Calculations on the ZrH2 + Cl channel of gas-phase ZrH2Cl dissociation with ωB97M-V//ωB97X-D3(BJ) (remark: not checked against measurements; a structure keeps a stray imaginary mode) yield a bond strength (BDE, 0 K) of 5.35 eV.
With B2GP-PLYP-D3(BJ)//ωB97X-D3(BJ), we obtain for the gas-phase dissociation Mg(OMe) → Mg + OCH3 (remark: not checked against measurements) a bond strength (BDE, 0 K) of 2.55 eV.
With ωB97M-V//ωB97X-D3(BJ), we obtain for the gas-phase dissociation ZnMe(SiCl3) → Zn(SiCl3) + CH3 (remark: not checked against measurements) a bond strength (BDE, 0 K) of 3.07 eV.
Calculations on the B(SiH3)Cl + Cl channel of gas-phase B(SiH3)Cl2 dissociation with PBE0-D3(BJ)//ωB97X-D3(BJ) (remark: not checked against measurements) yield a bond strength (BDE, 0 K) of 5.01 eV.
Calculations on the gas-phase dissociation MoCl3(OMe) → MoCl3 + OCH3 with r²SCAN-D4//ωB97X-D3(BJ) (remark: not checked against measurements) yield a bond strength (BDE, 0 K) of 3.32 eV.
With B2GP-PLYP-D3(BJ)//ωB97X-D3(BJ), we obtain for the NbCl4 + Cl channel of gas-phase NbCl5 dissociation (remark: not checked against measurements) a bond strength (BDE, 0 K) of 3.01 eV.
Calculations on the MoOF + F channel of gas-phase MoOF2 dissociation with r²SCAN-D4//ωB97X-D3(BJ) (remark: not checked against measurements) yield a bond strength (BDE, 0 K) of 5.61 eV.
Calculations on the gas-phase dissociation ZnEtBr → ZnEt + Br with B2GP-PLYP-D3(BJ)//ωB97X-D3(BJ) (remark: not checked against measurements) yield a bond strength (BDE, 0 K) of 4.04 eV.
With r²SCAN-D4//ωB97X-D3(BJ), we obtain for MnH(CO) → MnH + CO (gas phase) (remark: not checked against measurements; a ground state's spin is unsure) a bond strength (BDE, 0 K) of 1.13 eV.
With B2GP-PLYP-D3(BJ)//ωB97X-D3(BJ), we obtain for the gas-phase dissociation CoCl2(PMe3) → CoCl(PMe3) + Cl (remark: not checked against measurements) a bond strength (BDE, 0 K) of 3.17 eV.
Calculations on the gas-phase dissociation TaFCl4 → TaCl4 + F with ωB97M-V//ωB97X-D3(BJ) (remark: not checked against measurements) yield a bond strength (BDE, 0 K) of 5.27 eV.
Calculations on the CH3CO + O channel of gas-phase OAc dissociation (parent molecule: the neutral radical of the acetato ligand) with B2GP-PLYP-D3(BJ)//ωB97X-D3(BJ) (remark: not checked against measurements) yield a bond strength (BDE, 0 K) of 4.31 eV.
With ωB97M-V//ωB97X-D3(BJ), we obtain for the gas-phase dissociation BCl(NMe3) → B(NMe3) + Cl (remark: not checked against measurements) a bond strength (BDE, 0 K) of 4.94 eV.
With ωB97M-V//ωB97X-D3(BJ), we obtain for the gas-phase dissociation Ni(CO)2(CNMe) → Ni(CO)(CNMe) + CO (CNMe: methyl isocyanide) (remark: not checked against measurements) a bond strength (BDE, 0 K) of 1.23 eV.
With CCSD(T)//ωB97X-D3(BJ), we obtain for the gas-phase dissociation CoH2Cl → CoH2 + Cl (remark: not checked against measurements; some of this molecule's thresholds have a large triples correction; a ground state's spin is unsure; a species has a lower, rearranged form) a bond strength (BDE, 0 K) of 2.61 eV.
Calculations on the SiH2(OAc) + H channel of gas-phase SiH3(OAc) dissociation with ωB97M-V//ωB97X-D3(BJ) (remark: not checked against measurements) yield a bond strength (BDE, 0 K) of 4.00 eV.